Calculated properties

A neutral Si-on-Mo antisite in Ta3MoSi2C6 in P3m1 (48-atom cell, from the pure elements) was studied in HSE06 (remark: doubtful: it includes the strain energy of another functional's geometry), where its energy of formation equals -0.5 eV. Bi₃Sc₆SbTe₂ in C2 was studied in PBEsol, where its density of states N(E) averaged over approximately EF ± 0.4 eV equals 0.471 states/eV per atom and its energy of mixing ΔE_mix (reference states: Sc₃Sb₂Te and Sc₃Bi₂Te, both in space group C2/c) equals -0.104 meV per atom. A neutral Ag self-interstitial in AgKCl₃ in C2/c (30-atom supercell, elemental reference states) was studied in PBEsol (remark: doubtful), where its energy of formation equals 0.0 eV. Within optPBE-vdW, Pb4SSe2Te in R3m (remark: doubtful: it includes the strain energy of another functional's geometry) is found to have a formation enthalpy of -0.6 eV per atom. Ti2V3Ir in R-3m was studied in PBEsol, where its second-order elastic constant C33 equals 349.0 GPa, its second-order elastic constant C44 equals 93.99 GPa, its Poisson's ratio (Hill) equals 0.321, its vL (polycrystal) equals 6.078 km/s, its polycrystalline shear wave velocity equals 3.123 km/s and its Debye temperature derived from elastic moduli equals 426.7 K. Within r2SCAN, a neutral vacant La site in HfLaGe₃ in P6₃/mmc (cell size N_atoms = 30) is found to have an average nearest-neighbor outward relaxation at the defect site of -0.071 Å and a maximum host-atom displacement of 0.105 Å. Within SOGGA, substitutional Al on the Ni site (8-fold site) in Ni₃IrHf₂Si₄ in P4̄m2 (site fraction 1/12) is found to have a substitution energy of 0.8 eV. A sheet of CoTeBr in Pmmn (1 layer) was studied in HSE06, where its magnetic moment per atom equals 0.1 μB per atom. The (001) facet of InAg₈Au₂ in C2/m (t_film = 18.7 Å) was studied in SOGGA, where its density of states N(E) averaged over approximately EF ± 0.2 eV equals 0.281 states/eV per atom. AlNi₂Hf₂As in I4̄2d was studied in PET-OMat-S (machine-learned potential), where its second-order elastic constant C44 equals 78.53 GPa, its Γ-point frequency of the computational cell's topmost phonon branch equals 326.6 1/cm, its Poisson's ratio (Hill) equals 0.253, its vL (polycrystal) equals 5.149 km/s, its polycrystalline shear wave velocity equals 2.961 km/s and its Debye temperature derived from elastic moduli equals 381.5 K. Within rev-vdW-DF2, a neutral vacant In site (4-fold site) in ZnIn₂S₄ (ZIS) in P6₃mc (cell size N_atoms = 42) (remark: doubtful: the moment doesn't fit the electron count, so bands are partly filled on this k-mesh) is found to have a net spin magnetic moment per cell of 1.969 μB and a maximum local spin moment of 0.229 μB. Within SevenNet-l3i5 (machine-learned potential), Ni₂Pt₃Co in C2/m (remark: without LO-TO splitting) is found to have a highest Γ-point phonon frequency of 246 1/cm. Within HSE06, substitutional P on the O site (3-fold site) in SnMn₂ZnO₆ in R3 (site fraction 1/24) is found to have a calculated largest energy gap near the Fermi level of 0.359 eV, a calculated E_LUMO − E_HOMO of 0.359 eV, a net spin magnetic moment per cell of 31 μB and a maximum local spin moment of 4.494 μB. Substitutional Zn on the Mg site in Pd₉Mg₂Ca in P4/mmm (site fraction 1/4) was studied in PBEsol, where its density of states N(E) averaged over approximately EF ± 0.4 eV equals 0.828 states/eV per atom. Within B3LYP, a neutral vacant Ba site in Mg₂BaS₃ in Immm (cell size N_atoms = 30) is found to have a calculated largest energy gap near the Fermi level of 3.328 eV and a maximum local spin moment of 0.263 μB. WTa₄C₅ in I4/mmm was studied in PBEsol, where its density of states N(E) averaged over approximately EF ± 0.2 eV equals 0.356 states/eV per atom, its isotropic shear modulus μ (Hill approximation) equals 215.4 GPa, its Young's modulus (Voigt–Reuss–Hill average) equals 537.1 GPa, its second-order elastic constant C11 equals 617.1 GPa, its second-order elastic constant C12 equals 294.9 GPa and its second-order elastic constant C13 equals 146.7 GPa. Within r2SCAN+rVV10, a neutral Y self-interstitial in Chevrel-phase Mo₆YS₈ in R3̄ (30-atom supercell, elemental reference states) is found to have an energy of formation of -1.0 eV. ordered Cd₀.₁₂₅Zn₀.₈₇₅Te in Cm was studied in HSE06, where its calculated largest energy gap near the Fermi level equals 1.885 eV and its calculated E_LUMO − E_HOMO equals 1.885 eV. Within HSE06, a neutral vacant C site (site 4 of 4) in Si₈C₇Ge in Amm2 (32-atom supercell, elemental reference states) (remark: doubtful: it includes the strain energy of another functional's geometry) is found to have an energy of formation of 2.6 eV. Within r2SCAN+rVV10+SOC, the (010) facet of CdPb₂Se₂Te in Immm (t_film = 12.1 Å) is found to have a CBM depth below vacuum of 4.1 eV. Within r2SCAN, a (110)-oriented film of Pt₅Rh₄ (approx. thickness: 12 Å, orientation: {100} (parent cubic basis), substitution: Ni for outermost Pt) is found to have a magnetic moment per atom of 0.8 μB per atom. Within r2SCAN, InAl5As6 in C2 (remark: doubtful) is found to have a me* of 0.32 m_e. As measured, BiCuSe2 (phase not stated) has a formation enthalpy of -105.9 kJ/mol (298 K, EMF). Within SevenNet-l3i5+D3(BJ) (machine-learned potential), BiCuSe₂ in Pnma is found to have a formation enthalpy of -0.2 eV per atom. Au3Cu7 in C2/m was studied in PBEsol, where its lowest Γ-point phonon frequency excluding acoustic modes (imaginary reported as negative) equals 67.19 1/cm.